First-principles data

formula, symmetry, case, functional, result, lab value
Ho5Ir3, P63/mcm, -, r²SCAN, crystallographic density Dx 12.87 g/cm^3; decomposition energy ΔEd (compound minus competing phases) 47 meV atom⁻¹; N(EF) 0.54 per eV per atom, -
Zr5Ge3, "P6_3/mcm, no. 193", -, r²SCAN, crystallographic density Dx 7.04 g/cm^3; decomposition energy ΔEd (compound minus competing phases) -12 meV atom⁻¹; energy of cohesion 5.89 eV atom⁻¹; N(EF) 0.42 per eV per atom, "density 7.29 g/cm³ (Mn5Si3 type, x-ray density)"
AcN, P63mc, -, r2SCAN+rVV10, crystallographic density Dx 8.12 g/cm^3; decomposition energy ΔEd (compound minus competing phases) 29 meV atom⁻¹; energy of cohesion 5.64 eV atom⁻¹, -
ReOsSi3, P-4c2, -, r²SCAN, crystallographic density Dx 10.68 g/cm^3; decomposition energy ΔEd (compound minus competing phases) 185 meV atom⁻¹; energy of cohesion 6.17 eV atom⁻¹; N(EF) 0.71 per eV per atom, -
MgLiI3, "R-3, no. 148", -, r2SCAN+rVV10, crystallographic density Dx 4.38 g/cm^3; energy of cohesion 2.81 eV atom⁻¹, -
LaCI, "C2/m, no. 12", -, r2SCAN+rVV10, crystallographic density Dx 5.42 g/cm^3; energy of cohesion 5.57 eV atom⁻¹; N(EF) 0.32 per eV per atom, -
YNa3H2O2, "R-3m, no. 166", -, r²SCAN, crystallographic density Dx 2.83 g/cm^3; decomposition energy ΔEd (compound minus competing phases) 29 meV atom⁻¹; energy of cohesion 3.85 eV atom⁻¹, -
NpOSe, "P4/nmm, no. 129", -, r²SCAN, crystallographic density Dx 10.38 g/cm^3; decomposition energy ΔEd (compound minus competing phases) -55 meV atom⁻¹; energy of cohesion 5.99 eV atom⁻¹; N(EF) 0.06 per eV per atom, -
MnMo2B4, "Immm, no. 71", treated as non-magnetic, r²SCAN, crystallographic density Dx 7.58 g/cm^3; energy of cohesion 5.87 eV atom⁻¹; N(EF) 0.624 per eV per atom, -
Zn2CaN2, "P-3m1, no. 164", -, r²SCAN, crystallographic density Dx 5.39 g/cm^3; decomposition energy ΔEd (compound minus competing phases) -95 meV atom⁻¹; energy of cohesion 3.47 eV atom⁻¹, -
Li2Hf5(CN2)2N6, P-3m1, -, r²SCAN, crystallographic density Dx 8.07 g/cm^3; decomposition energy ΔEd (compound minus competing phases) 47 meV atom⁻¹; energy of cohesion 6.49 eV atom⁻¹, -
Ag4Dy3Ge4, "Immm, no. 71", -, r²SCAN, crystallographic density Dx 9.16 g/cm^3; decomposition energy ΔEd (compound minus competing phases) 18 meV atom⁻¹; N(EF) 0.21 per eV per atom, -
Nb2CSe2, "R-3m, no. 166", -, r2SCAN+rVV10, crystallographic density Dx 6.86 g/cm^3; energy of cohesion 6.22 eV atom⁻¹; N(EF) 0.149 per eV per atom, -
Th3AcN5, "R3m, no. 160", -, r²SCAN, crystallographic density Dx 10.20 g/cm^3; energy of cohesion 6.74 eV atom⁻¹, -
Rh2YEr, "Fm-3m, no. 225", -, r²SCAN, crystallographic density Dx 9.82 g/cm^3; decomposition energy ΔEd (compound minus competing phases) 1 meV atom⁻¹; N(EF) 0.39 per eV per atom, -
PbCdI3, P-3m1, -, r2SCAN+rVV10, crystallographic density Dx 5.76 g/cm^3; decomposition energy ΔEd (compound minus competing phases) 31 meV atom⁻¹; energy of cohesion 2.38 eV atom⁻¹, -
SnSrS2, "P2_1/c, no. 14", -, r2SCAN+rVV10, crystallographic density Dx 4.32 g/cm^3; decomposition energy ΔEd (compound minus competing phases) -7 meV atom⁻¹; energy of cohesion 4.40 eV atom⁻¹, -
PtSe, "R-3m, no. 166", -, r2SCAN+rVV10, crystallographic density Dx 11.58 g/cm^3; decomposition energy ΔEd (compound minus competing phases) 65 meV atom⁻¹; energy of cohesion 4.73 eV atom⁻¹; N(EF) 0.51 per eV per atom, -
W3V3Si2, "R32, no. 155", -, r²SCAN, crystallographic density Dx 11.49 g/cm^3; decomposition energy ΔEd (compound minus competing phases) -10 meV atom⁻¹; energy of cohesion 6.31 eV atom⁻¹; N(EF) 0.37 per eV per atom, -
B2 CsBr, -, -, r2SCAN+rVV10, crystallographic density Dx 4.57 g/cm^3; energy of cohesion 3.19 eV atom⁻¹, "density 4.44 g/cm³ (cubic), cohesive energy 141.9 kcal/mol"
Nb2KSe4, "Pmm2, no. 25", -, r²SCAN, crystallographic density Dx 4.97 g/cm^3; decomposition energy ΔEd (compound minus competing phases) -47 meV atom⁻¹; energy of cohesion 4.62 eV atom⁻¹; N(EF) 0.38 per eV per atom, -
Zn2Au2Cs, "I4/mmm, no. 139", -, r2SCAN+rVV10, crystallographic density Dx 9.16 g/cm^3; energy of cohesion 2.50 eV atom⁻¹; N(EF) 0.28 per eV per atom, -
Al2KSbO6, "C2/m, no. 12", -, r²SCAN, crystallographic density Dx 3.60 g/cm^3; energy of cohesion 5.25 eV atom⁻¹, -
CuYBaPo3, "Cmcm, no. 63", -, r2SCAN+rVV10, crystallographic density Dx 7.70 g/cm^3; decomposition energy ΔEd (compound minus competing phases) 13 meV atom⁻¹; energy of cohesion 4.20 eV atom⁻¹, -
GaPt2B, "Amm2, no. 38", -, GGA-PBE, crystallographic density Dx 14.53 g/cm^3; decomposition energy ΔEd (compound minus competing phases) 226 meV atom⁻¹; energy of cohesion 5.18 eV atom⁻¹; N(EF) 0.25 per eV per atom, -
NiCoSi, "P-62m, no. 189", -, r²SCAN, crystallographic density Dx 7.55 g/cm^3; energy of cohesion 5.04 eV atom⁻¹; N(EF) 0.444 per eV per atom, -
GdLiO2, "R-3m, no. 166", -, r²SCAN, crystallographic density Dx 6.57 g/cm^3; decomposition energy ΔEd (compound minus competing phases) 75 meV atom⁻¹; energy of cohesion 5.82 eV atom⁻¹, -
K6Zn2O5, P42/mnm, -, r²SCAN, crystallographic density Dx 2.85 g/cm^3; decomposition energy ΔEd (compound minus competing phases) 11 meV atom⁻¹; energy of cohesion 3.12 eV atom⁻¹, -
Ti2Rh, I4/mmm, -, GGA-PBE, crystallographic density Dx 7.12 g/cm^3; decomposition energy ΔEd (compound minus competing phases) -99 meV atom⁻¹; energy of cohesion 6.05 eV atom⁻¹; N(EF) 0.45 per eV per atom, Ti2Rh (phase not stated): density 6.76 g/cm³
LuSI, "Pmmn, no. 59", -, rev-vdW-DF2, crystallographic density Dx 5.75 g/cm^3; decomposition energy ΔEd (compound minus competing phases) -15 meV atom⁻¹, LuSI (hexagonal): density 5.7 g/cm³ (X-ray density)
Ca2RuSi, P4/nmm, -, r2SCAN+rVV10, crystallographic density Dx 3.38 g/cm^3; decomposition energy ΔEd (compound minus competing phases) -25 meV atom⁻¹; energy of cohesion 4.49 eV atom⁻¹; N(EF) 0.60 per eV per atom, -
Ca2Pt3Ga, R-3m, -, r²SCAN, crystallographic density Dx 11.00 g/cm^3; decomposition energy ΔEd (compound minus competing phases) -19 meV atom⁻¹; energy of cohesion 5.06 eV atom⁻¹; N(EF) 0.38 per eV per atom, -